First-principles data

Within DFT-PBEsol, Na3InCl6 [R-3] is found to have a polycrystalline shear modulus in the Voigt-Reuss-Hill approximation of 9.72 GPa, a modulus of elasticity (Hill average) of 25.45 GPa, a C11 of 32.81 GPa, a C12 of 15.52 GPa, a C13 of 16.92 GPa and a C33 of 36.68 GPa.
Within rigid-ion Morse (force field), ZnNiO2 [Pmmm] is found to have a polycrystalline shear modulus in the Voigt-Reuss-Hill approximation of 115.0 GPa, a modulus of elasticity (Hill average) of 287.6 GPa, a highest Gamma-point phonon wavenumber of the calculated cell of 732.1 cm^-1, a Poisson's ratio (Voigt–Reuss–Hill average) of 0.250, a longitudinal acoustic velocity (polycrystalline average) of 6.974 km/s and a S-wave velocity of the polycrystalline material of 4.025 km/s.
Within N12, YScAlN3 [P3m1] is found to have a polycrystalline shear modulus in the Voigt-Reuss-Hill approximation of 120.6 GPa, a modulus of elasticity (Hill average) of 302.6 GPa, a C11 of 370.7 GPa, a C12 of 133.7 GPa and a C13 of 100.6 GPa.
CdZn3O4 [P-4m2] was studied in DFT-PBEsol, where its polycrystalline shear modulus in the Voigt-Reuss-Hill approximation equals 30.79 GPa, its modulus of elasticity (Hill average) equals 85.79 GPa, its C11 equals 192.4 GPa, its C12 equals 82.10 GPa and its C13 equals 124.2 GPa.
Within SevenNet-0+D3(BJ) (machine-learned potential), In3Ga3SSe5 [Cm] is found to have a polycrystalline shear modulus in the Voigt-Reuss-Hill approximation of 12.84 GPa, a modulus of elasticity (Hill average) of 33.41 GPa and a Poisson's ratio (Voigt–Reuss–Hill average) of 0.300.
Within DFT-PBEsol, Gd3YO4F4 [Cm] is found to have a polycrystalline shear modulus in the Voigt-Reuss-Hill approximation of 63.46 GPa, a modulus of elasticity (Hill average) of 165.2 GPa, a highest Gamma-point phonon wavenumber of the calculated cell of 547.8 cm^-1, a highest spin magnetic moment among all atomic sites of 6.862 μB, a ΔE_mix vs. R-3m GdOF and R-3m YOF of 1.077 meV per atom and a Poisson's ratio (Voigt–Reuss–Hill average) of 0.301.
Mg2HgSSe2 [P3m1] was studied in SevenNet-0 (machine-learned potential), where its polycrystalline shear modulus in the Voigt-Reuss-Hill approximation equals 12.40 GPa, its modulus of elasticity (Hill average) equals 33.99 GPa, its C11 equals 65.81 GPa, its C12 equals 34.39 GPa, its C13 equals 29.82 GPa and its C33 equals 74.74 GPa.
LaRhNiZn [R3m] was studied in PET-OMat-S (machine-learned potential), where its polycrystalline shear modulus in the Voigt-Reuss-Hill approximation equals 28.45 GPa, its modulus of elasticity (Hill average) equals 74.19 GPa, its C11 equals 118.0 GPa, its C12 equals 32.79 GPa, its C13 equals 38.65 GPa and its C33 equals 111.8 GPa.